When the reaction N-H* + Ru(cymene)(chd) → N-Ru(cymene)(chd·H)* (Ru(cymene)(chd) = (1,3-cyclohexadiene)(p-cymene)ruthenium) at a full inhibitor layer of acetic acid (bound by AcOH + NH2* → C2H3O2* + NH3; 4.3 per nm²), less one molecule per cell, on non-crystalline Si3N4 with 4.3 surface NH2 and 4.3 surface NH per square nanometer (1.16 nm² supercell) is calculated with HSE06-D3(BJ)//r2SCAN+rVV10 (remark: not checked against measurements; a spectator ligand has slipped on or left its metal; an unconfirmed saddle; its edge-sharing tetrahedra may be unusually reactive; one patch of a glass that a learned potential made; the slab has a lower form), the ΔE‡ relative to the separated reactants is 1.50 eV, the activation energy from the adsorbed state is 2.54 eV and the ETS(inhibited) − ETS(uninhibited), each at its best site is 0.86 eV.

When an Be atom dissolved interstitially in amorphous Ti42C17N41 (initially placed in the largest voids and relaxed, averaged over sites) is calculated with PBEsol on r2SCAN geometries (remark: the same calculation in r2SCAN missed its lab check; a learned potential made the glass; other atoms move most in some hops; some hops end in hardly any well; some hops don't start from their lowest state; single hops understate the barrier to diffusion), the smallest single-jump activation barrier is 0.63 eV and the formation energy of the saddle-point configuration of the lowest-barrier hop, with μ_Be = E(bulk Be) is -0.15 eV.

We ran r2SCAN+rVV10 on the reaction Mo(cht)(CO)3 → Mo(cht)(CO)2* + CO* (Mo(cht)(CO)3 = tricarbonyl(cycloheptatriene)molybdenum) at a full inhibitor layer of trimethoxy(propyl)silane (bound by Si(nPr)(OMe)3 → SiC5H13O2* + CH2O* + ½ H2; 2.0 per nm²), less one molecule per cell, on clean Mo(110) surface (1.54 nm² supercell) (remark: a spectator ligand has slipped on or left its metal; an unconfirmed saddle; the inhibitors move aside, over an unknown barrier) and found that its shorter reacting Mo–C bond distance at the saddle point is 2.50 Å, its larger reactive Mo-C separation at the transition state is 2.92 Å and its transition-state Mo–Mo separation at the reaction centre is 2.67 Å.

When the band of the rock of SiH2 bonded to C and Ge (mixed with the rock of CH3 bonded to Si; one mode per cell) at the reacting site after the step SiH3CH3(g) → SiH2CH3* + H* (at neighbouring atoms of two dimers in one row (bare Ge and bare Ge)) on clean, 2×1-reconstructed (001) face of silicon (cell area 2.4 nm²) is calculated with rev-vdW-DF2 (remark: the product may have lower forms), the harmonic wavenumber is 431 1/cm.

We ran r2SCAN+rVV10 on a short-circuited thin-film capacitor of (001)-oriented P4mm PbTiO3 contacted by the IrO2 planes of two SrIrO3(001) electrodes (17 cation layers, PbO-terminated, cubic perovskite SrIrO3 strained to match the film, abrupt interfaces, single domain) (remark: not checked against measurements; a band edge is near the Fermi level in r2SCAN+rVV10, so carriers may spill into the film) and found that its out-of-plane E-field in the film (negative if depolarizing) is -3.4 MV/cm.

When a rutile TiO2 supercell (8 formula units) with 1 Zn and 2 Sb substituting for Ti atoms (energetically preferred among the configurations studied, free of stress, space group No. 44 (Imm2), a ≤ b (ideal rutile host axes)) is calculated with DFT (PBEsol) (remark: not checked against measurements; its symmetry isn't settled; one mode may be slightly unstable), the cell parameter a is 4.633 Å, the b-axis length is 4.633 Å, the unit cell parameter c is 3.018 Å, the volume per f.u. is 32.40 Å³ and the maximum deviation of the cell angles from 90° is 0.3 deg.

When a Zn atom (neighbours O at 1.98, 2.00, 2.09 and 2.33 Å; H at 1.67 Å; nearest metal Ga at 2.99 Å; 1.67 Å from the defect) at an O vacancy holding one H (charge -1; as H on metal; the missing O was bonded to 2 In, 1 Ga and 1 Zn; nearest metals Ga at 1.9 Å, Zn at 1.9 Å, In at 2.1 Å, In at 2.3 Å and In at 3.7 Å) in amorphous indium gallium zinc oxide with an atomic ratio of In:Ga:Zn = 3:1:2 is calculated with LAK on r2SCAN geometries (remark: such values missed their lab check; a learned potential made the glass; metals trap two of the electrons, and in HSE06 such forms are almost never as stable as charge +1), the electric quadrupole interaction constant C_Q(⁶⁷Zn) is 20.6 MHz and the electric-field-gradient (EFG) asymmetry η is 0.59.

When a Hf atom (bonded to 7 O at 2.00 to 2.22 Å; 2.6 Å from the defect's centre; 1.5 Å into the monoclinic HfO2 from the interface) at interstitial H (charge +1; 0.4 Å into the amorphous SiO2 from the interface) in a stack of layer of (001)-oriented m-HfO2 with an amorphous SiO2 underlayer is calculated with r2SCAN ΔSCF on HSE06 geometries (remark: atoms' shifts narrowly missed their lab check; one small model of the interface; the frozen core made Hf's shifts 21% too large in test molecules), the defect-induced shift in the Hf 4f binding energy of the same atom is 0.75 eV.

When HCl on Cl/Rh(111) at an Cl precoverage of 6.0 atoms/nm² (surface cell area 1.01 nm²) is calculated with optB88-vdW//rev-vdW-DF2 (remark: the same calculation in rev-vdW-DF2 missed its lab check on clean surfaces), the adsorption energy (negative values indicate binding) is -0.52 eV and the change in adsorption energy relative to the clean surface (positive = weaker binding) is -0.18 eV.

We ran DFT (PBEsol) on Ir(111) with a quarter monolayer of C (remark: the added element's arrangement is assumed) and found that its vacuum work function is 5.7 eV.

We ran r2SCAN+rVV10 on the reaction HBpin → C6H12BO2* + H* (by C-H scission, on the surface's metal atoms; HBpin = pinacolborane) on bare (100) face of TiN (1.16 nm² supercell) (remark: this method missed its lab check on barriers) and found that its activation energy from the adsorbed state is 2.11 eV and its ΔE‡ relative to the separated reactants is 0.33 eV.

When a C atom (in C11H24N3Zr; bonded to 3 H and N; one of 6 alike) of reacted ZrCp(NMe2)3 (turned into C11H24N3Zr (with H from the slab, on O)) on α-cristobalite SiO2(101) with 4.9 Q³ silanols/nm² (areal coverage of 0.61 per square nanometer) is calculated with r2SCAN on r2SCAN+rVV10 geometries (remark: other products may be lower), the ground-state q_Bader(C) is 0.35 e, the final-state partial charge on C from Bader analysis, including the charge of the core hole is -0.79 e, the gain in QTAIM electron population of the adsorbate due to the core hole (exaggerates the charge transfer) is 0.06 and the initial-state C 1s CLS range over like atoms (max − min) is 0.67 eV.

When an isolated slab with 6 metal-atom layers built from bulk P21/c HfO2 in the (-111) orientation (bare, doped with 1 Zr for Hf per 44 Å² cell, dopants in the second cation layer) is calculated with r2SCAN on r2SCAN+rVV10 geometries (remark: not checked against measurements), the solution energy (taking up monoclinic ZrO2 and giving off monoclinic HfO2) is 0.007 eV per Zr and the vacuum-level step change ΔΔE_vac (doped minus undoped, dopant side minus opposite side) is -0.03 eV.

We ran r2SCAN-D4/SMD//B3LYP-D4 on the reaction of the SiO2 model cluster SiF3-OSiH3 with two molecules of HF in water that breaks the Si–O bond (associative mechanism, 3 additional explicit waters, preformed etchant complex at 1 mol/L) (remark: this method missed its lab check) and found that its Gibbs free energy of the reactant complex relative to the separated reactants at 25 °C is 18.5 kJ/mol, its ΔG at 25 °C from the separated reactants to the first transition state (Si–F bond formation with hydrogen transfer) is 22.1 kJ/mol, its G_rel of the 1st intermediate (adduct, T = 25 °C, referenced to separated reactants) is 4.1 kJ/mol, its ΔG(TS2) vs. separated reactants (Si–F formation, 2 H transfers, 25 °C) is 21.1 kJ/mol, its Gibbs free energy change from the separated reactants to the second intermediate, an adduct, at 25 °C is -11.5 kJ/mol and its Gibbs free energy of TS3 (Si-O bond cleavage and H transfer) relative to the separated reactants at 25 °C is 5.4 kJ/mol.

When oxygen incorporated on the selenium sublattice (O_Se) in hexagonal CdSe is calculated with r2SCAN+rVV10 with HSE06 band edges, the stable dopant charge state q (the only one) is 0.00 e.

When wurtzite ZnO ((0001) film at 0% biaxial strain) is calculated with r2SCAN+rVV10 (remark: not checked against measurements), the unit-cell parameter a is 3.225 Å and the c lattice parameter is 5.197 Å.

We ran ωB97M-V/SMD//B3LYP-D4 on the aqueous cleavage of the Y-O bond of YCl2(H2O)-OY(OH)2(H2O) (a cluster model of Y2O3) by HCl (3 further explicit waters, etchant at 1 mol/L, its parts already together, a path on which the metal first binds the new group) (remark: this method missed its lab check; the metal has fewer neighbors than in many solids, so may react far more easily than its film; the metal may hold too few waters; ωB97M-V's barriers on metals are below measured ones; forms with a further bridge, which can be much lower, were left out) and found that its largest free energy barrier at 25 °C measured from the reactants or any preceding minimum is 71.8 kJ/mol and its log10 of the reaction rate per bond in 1/s from the Eyring equation at 25 °C with the preassociated etchant complex at 1 M is 0.2.

When a surface Al atom (bonded to 6 Ni and 2 Al, and to N of the adsorbate; 0.4 Å above the adsorbate-free surface's top heavy atom) beside intact adsorbed Sn(NMe2)4 on bare (110) face of NiAl (areal coverage of 1.08 per square nanometer) is calculated with r2SCAN on r2SCAN+rVV10 geometries (remark: partly dissociated, with a bond stretched by over 18%), the ground-state q_Bader(Al) is 1.82 e and the final-state partial charge on Al from Bader analysis, including the charge of the core hole is 0.53 e.

When tantalum incorporated on the boron sublattice (Ta_B) in Al7BN8 (Cm) (ordered alloy, under the most favorable growth conditions for the defect, Δμ_Ta = -0.86 eV and Δμ_B = -0.91 eV relative to the elemental phases) is calculated with r2SCAN with HSE06 band edges (remark: the host itself is unstable; the chemical potentials are unsure; not converged with the cell's size; not checked against measurements), the formation energy in the -4 charge state with the Fermi level at the valence band maximum is 22.10 eV and the energy of defect formation with the Fermi level at the gap centre is -0.59 eV.

We ran HSE06 on r2SCAN geometries on an In atom (bonded to 6 O; to 5 O without the defect; 3.53 Å from the defect) at an O vacancy (charge +2; the missing O was bonded to 2 In and 2 Zn; nearest metals In at 2.2 Å, Zn at 2.3 Å, Zn at 2.4 Å, In at 2.6 Å and Zn at 3.4 Å) in amorphous ternary oxide containing indium and zinc in a mole ratio of 1 to 2 (remark: such values missed their lab check, which had only other elements; a learned potential made the glass; includes a lasting rearrangement of the glass) and found that its ¹¹⁵In C_Q is 244 MHz.

When interstitial Ru in monoclinic As2Se3 (P21/c) is calculated with DD-RSH-CAM (remark: a lower state may be missing; this method missed its lab check on levels), the photoluminescence linewidth at 300 K for recombination of a conduction-band electron with the defect in charge state +2 is 0.26 eV.

We ran LAK on r2SCAN geometries on InAs (F-43m) with C on 3.12% of the As sites (5.6×10²⁰ cm⁻³) (periodic array of neutral dopants, at the undoped r2SCAN+rVV10 lattice, no spin-orbit coupling) (remark: not checked against measurements) and found that its carrier group velocity at the Fermi surface divided by that of the pristine host band, corrected for the array's zone folding is 0.97, its band-unfolding weight on the Fermi surface is 97 %, its site-projected band weight on C (Fermi surface) is 1.9 % and its fraction of the band on the replaced host atom prior to doping, at the Fermi surface is 2.3 %.

When MoCl5 adsorbed on a full inhibitor layer of butylphosphonic acid (bound by BuPO3H2 → PC4H10O3* + ½ H2; 5.4 per nm²), less one molecule per cell, on bare W(110) (1.48 nm² cell) is calculated with r2SCAN+rVV10 (remark: the adsorbed precursor is ionized, so this holds only at about one per cell; the reference layer relaxed to a lower form), the nearest-neighbor distance from the molecule's Cl to inhibitor H is 2.48 Å, the z(Mo, precursor) − z(top heavy atom, undisturbed layer) is 1.0 Å and the Q_Bader(adsorbate) is -0.86 e.

We ran HSE06 on r2SCAN geometries on an O atom (neighbours Zn at 1.97 Å (which has 4 O), Zn at 2.03 Å (4 O), Zn at 2.04 Å (4 O), Zn at 2.14 Å (4 O); H at 2.28 Å; 2.28 Å from the defect) with the most spin in its sphere at interstitial H (charge 0; as H on metal; nearest metals Zn at 1.7 Å, Zn at 1.8 Å, Zn at 1.9 Å, Zn at 2.8 Å and Zn at 3.5 Å) in amorphous ternary oxide containing gallium and zinc in a mole ratio of 1 to 2 (remark: a learned potential made the glass; the structure isn't a minimum in HSE06; this form is never the stable one in HSE06) and found that its Ns↑ − Ns↓ in the atom's PAW sphere is 0.008 electrons and its α minus β p-electron population in the atom's PAW sphere is 0.217 electrons.

We ran hybrid DFT (HSE06) on interstitial B in a heterostructure of amorphous HfO2 between TiN(001) electrodes carrying 5.2 extra O per square nanometre (2.4 Å from the outermost atomic plane of the electrode at interface 1, 8.6×10¹³ cm⁻²) (remark: one site in one model; includes a wider rearrangement of the stack; another form of the defect shifts it differently; only its sign was checked against measurements) and found that its ΔSBH for electrons (positive = increase in effective work function) is -0.08 eV.

We ran RPBE//rev-vdW-DF2 on CHNH2* dissociation to NH2* + CH* on RuAl(100)-Al (remark: not checked against measurements) and found that its reaction energy for separately adsorbed reactants and products is -0.89 eV.

When Ru(dmpd)2 adsorbed on Ru(0001) precovered with 3.8 NH per nm² (1.59 nm² cell, dmpd: 2,4-dimethylpentadienyl) is calculated with rev-vdW-DF2 (remark: this method missed its lab check on clean surfaces), the adsorption energy (negative values indicate binding) is -0.42 eV and the change in adsorption energy relative to the clean surface (positive = weaker binding) is 0.70 eV.

When arsenic incorporated on the silicon sublattice (As_Si) in zincblende SiC (q = +1) is calculated with PBEsol (partly with r2SCAN force constants) + T-matrix (remark: not checked against measurements; the defect's scattering is probably a little low; a weak resonance can come from the cell's size), the phonon-scattering resonance frequency f_res is 6.2 THz.

When antimony incorporated on the gallium sublattice (Sb_Ga) in alpha-Ga2O3 (R-3c) (charge state 0, defect concentration 1×10²⁰ cm⁻³, orientational average) is calculated with HSE06 (partly with r2SCAN force constants) + T-matrix and Boltzmann transport (remark: the same calculation in r2SCAN missed its lab check), the reduction in lattice thermal conductivity at 300 K is 15 % and the Δ(1/κ) at 300 K is 12 m K/kW.

When P solute atom at an N lattice site near the I1 SF on (0001) of GaN (P63mc) (q = 0) is calculated with PBEsol on r2SCAN geometries (remark: not checked against measurements), the ΔE_seg (site adjacent to the fault plane, nearest position, negative = segregation favored) is -0.048 eV.

We ran DFT (r2SCAN) on an In atom (bonded to 5 O; 3.56 Å from the defect) at an O vacancy holding one H (charge +1; as H on metal; the missing O was bonded to 4 In; nearest metals In at 2.1 Å, In at 2.2 Å, In at 2.6 Å, In at 3.0 Å and In at 3.5 Å) in amorphous ternary oxide containing indium and zinc in a mole ratio of 2 to 1 (remark: not checked against measurements; a learned potential made the glass; without the cell's charged background, about 0.2 eV higher per unit of positive charge; with the core hole its sign may differ) and found that its initial-state In 1s core-level binding energy shift relative to the In average in the defect-free film is 0.32 eV and its initial-state chemical shift of the In 1s XPS binding energy from the same atom's defect-free value is 0.19 eV.

We ran LAK on r2SCAN geometries on an O atom (bonded to 2 Ga and 1 Zn; 2.86 Å from the defect) at interstitial H (charge -1; as a hydroxyl; nearest metals Ga at 2.3 Å, Ga at 2.4 Å, Ga at 2.4 Å, Ga at 2.9 Å and Ga at 3.0 Å) in amorphous Ga-Zn oxide (Ga:Zn = 5:1) (remark: such values missed their lab check; a learned potential made the glass; metals trap two of the electrons, and in HSE06 such forms are almost never as stable as charge +1) and found that its ¹⁷O quadrupolar coupling constant C_Q is 4.63 MHz.